Calculated properties

plasma-free ALD of ZrSi<sub>2</sub> on the Si-terminated (021) face of ZrSi<sub>2</sub> (axes ordered c < a < b) with alternating ZrI<sub>4</sub> and SiH<sub>3</sub>Cl pulses, ZrI<sub>4</sub> first (doses: 10 Pa for 2 s then 100 Pa for 10 s, with 5 s purges) was studied in a mean-field microkinetic model on r²SCAN+rVV10//rev-vdW-DF2 (worse than guessing on published processes) (remark: this model missed its lab check; some by-products' volatility is assumed; no growth of ZrSi2, with solid ZrCl3 favoured; that may be false, as this functional puts deposition too far uphill), where its net per-cycle Si growth at 200 °C equals 0.00 atoms/nm² and its net per-cycle Zr growth at 200 °C equals 0.00 atoms/nm².

Within a mean-field microkinetic model on r²SCAN+rVV10//rev-vdW-DF2 (worse than guessing on published processes), thermal ALD of CoSi on Co/Si-terminated CoSi(100) from Co(CO)3(NO), then Si2Cl6, then H2 (doses: 10 Pa for 2 s then 100 Pa for 10 s then 100 Pa for 10 s, with 5 s purges) (remark: this model missed its lab check; growth from the precursor alone may be false; the model has no sink for the precursor's carbon, so any that stays limits growth; saturation is unsure, as dense layers rebuild the surface; the slab's lower magnetic state isn't used; no growth of CoSi, with solid SiO2 favoured; that may be false, as this functional puts deposition too far uphill; the amount may depend on the film's assumed reach) is found to have a net per-cycle Si growth at 100 °C of 0.019 atoms/nm².